{"formula": "PtCoO2", "sg": "R-3m", "case": "(11-20) surface, 5.7 Å film", "xc": "rev-vdW-DF2", "work function [eV]": 5.14}
{"formula": "Ni3In2Bi2", "sg": "C2/m", "case": "(001) surface plane, film 15.4 angstroms in thickness", "xc": "PBEsol", "work function [eV]": 4.25}
{"formula": "ReSSe", "sg": "R3m", "xc": "PBE+D3(BJ)", "lattice constant a [Å]": 3.133, "lattice constant c [Å]": 18.92, "density [g/cm³]": 9.204, "mean distance to the nearest neighbour [Å]": 2.437, "mean spacing of the layers [Å]": 6.307}
{"formula": "Ru", "case": "(0001) film, about 13 Å thick, with Pt for the outermost Ru", "xc": "LDA (VWN)", "theoretical band gap [eV]": 0.00}
{"formula": "half-Heusler lanthanum platinum bismuthide", "case": "neutral Bi self-interstitial, pure-element reservoirs, 24-atom supercell", "xc": "PET-OMat-S (machine-learned potential)", "formation energy [eV]": 2.73}
{"formula": "Pb3S2Se", "sg": "P-1", "case": "P dopant on a S site (site 3 of 3), 1 in every 12 substituted", "xc": "r2SCAN", "lattice constant a [Å]": 4.274, "lattice constant b [Å]": 8.515, "lattice constant c [Å]": 9.525, "mean distance from the doped site to its 6 nearest neighbours [Å]": 2.916, "change in volume per atom [%]": -0.838}
{"formula": "Mg3H2Cl4", "case": "(100) film, about 7 Å thick (on the ordered crystal's own axes), with I for the outermost Cl", "xc": "PBEsol", "ionization potential [eV]": 5.67}
{"formula": "Sn5GeC6", "sg": "P31m", "xc": "LDA", "energy of mixing from SnC and GeC in the P63mc structure [meV/atom]": 16.38, "shear modulus (Hill average) [GPa]": 115.1, "Young's modulus (Hill average) [GPa]": 276.2, "highest zone-centre vibration of the computed cell [cm⁻¹]": 684.5, "Poisson's ratio (Hill average)": 0.199, "Vickers hardness (empirical estimate) [GPa]": 17.39}
{"formula": "ordered Hf0.5Zr0.5N", "sg": "I41/amd", "case": "neutral N vacancy, supercell size: 32 atoms", "xc": "r2SCAN", "density of states within about 0.4 eV of the Fermi level [states/eV per atom]": 0.311}
{"formula": "diamond cubic Si", "sg": "Fd-3m", "case": "(001) surface, 6.8 Å film, hydrogen-capped", "xc": "r2SCAN", "theoretical smallest direct gap [eV]": 1.927, "observed": "bulk Si (Fd-3m): smallest direct gap = 3.4 eV (298 K, at Γ)"}
{"formula": "GeC (germanium carbide)", "sg": "P63/mmc", "case": "2D sheet, 3 layers thick", "xc": "LDA", "electron affinity [eV]": 4.19}
{"formula": "ordered Ga0.5Al0.5N", "sg": "P3m1", "case": "neutral Ga vacancy (site 1 of 2), supercell size: 32 atoms", "xc": "PBEsol", "mean outward shift of the defect site's first shell of neighbours [Å]": 0.183, "largest shift of a host atom [Å]": 0.237}